DFT results

(100) surface of LiF, top Li atom (originally bonded to 5 F) carrying 1 OH (the surface has 1 F fewer), cell area 1.18 nm² by r2SCAN+rVV10 -> QTAIM charge of the Li atom 0.91 e, combined Bader charge of the ligands -0.88 e, Δz of the Li atom (positive outward) 0.00 angstrom, d<sub>min</sub>(Li–surface) 1.94 angstrom, number of bonds anchoring the lithium atom to the surface that remain 4